First-principles data

According to r2SCAN+rVV10 with HSE06 band edges, Sc on the Ge site (Sc_Ge) in alpha-GeTe (R3m, rhombohedral) (remark: a further charge may be stable; this method missed its lab check) has a most positive stable charge state of 1 e and a lower limit of the stable charge states of 0.00 e.
According to scalar-relativistic CCSD(T), an isolated pair of neutral Be and Cd atoms (lowest electronic state found, relative to the separate atoms) (remark: not checked against measurements) has an interatomic potential energy U(r) at r = 0.4 Å of 775.9 eV, an interatomic potential energy U(r) at r = 0.45 Å of 566.5 eV, an interatomic potential energy U(r) at r = 0.5 Å of 426.1 eV, an interatomic potential energy U(r) at r = 0.6 Å of 256.0 eV, an interatomic potential energy U(r) at r = 0.8 Å of 96.47 eV and an interatomic potential energy U(r) at r = 0.9 Å of 60.52 eV.
At the ωB97X-D3(BJ) level, gaseous Zr(NEtMe)2⁻ (doublet, anion of: bis(ethylmethylamido)zirconium) shows a ZPVE of 5.947 eV.
According to ωB97M-V/SMD//B3LYP-D4 with no outer waters, the aqueous [Ta(HPO₄)(OH)₃(H₂O)₂] complex (distorted octahedral, singlet, ligand bound by 1 phosphoryl O, protonated at phosphoryl O; ligand, in any protonation state: phosphate) has a net atomic charge of tantalum from intrinsic atomic orbitals of 2.02 e, a net charge on the HPO₄ ligand from IAO population analysis of -1.29 e, an IAO charge per coordinated OH group (avg.) of -0.34 e, a mean IAO partial charge on the H₂O ligands of 0.14 e and an IAO charge on the most positive H of 0.442 e.